When ordered GeTe0.5S1.5 [C2, no. 5] (-0.5% axial strain in the [010] direction) is calculated with hybrid DFT (HSE06), the energy at which optical absorption first reaches 10 per micrometre is 3.190 eV, the reflectance (589 nm) is 19.78 %, the index of refraction at 589 nm is 2.602, the extinction coefficient at 589 nm is 0.000, the index of refraction at 193 nm is 2.069 and the extinction coefficient at 193 nm is 1.795.
When NaGdRuH6 [F-43m, no. 216] is calculated with DFT-PBEsol (remark: doubtful), the m_h* (harmonic average over directions) is 3.320 m₀.
When V2MoO8 [Cmm2, no. 35] (-0.75% axial strain in the [100] direction) is calculated with hybrid DFT (HSE06), the theoretical band-gap energy is 2.10 eV.
When V4CuNi3 [Fmm2, no. 42] (-1.5% equibiaxial strain in (001)) is calculated with DFT-PBEsol, the theoretical band-gap energy is 0.00 eV.
When C26H17F2NO4 [P-1, no. 2] (at p = 2 GPa) is calculated with rVV10 (remark: without LO-TO splitting), the highest phonon wavenumber at q = 0 (without LO–TO splitting) is 3181 cm^-1.
We ran DFT-PBEsol on GdNiPd3In [R3m, no. 160] and found that its total magnetic moment per atom is 1.16 Bohr magnetons per atom.
We ran rev-vdW-DF2 on VSn3S3Se5 [Pm, no. 6] and found that its near-E_F spin polarization is 34.31 % and its largest atomic spin magnetic moment is 0.726 μ_B.
We ran DFT-PBEsol on Cr3Pd [Pm-3n, no. 223] and found that its bulk modulus B is 259 GPa.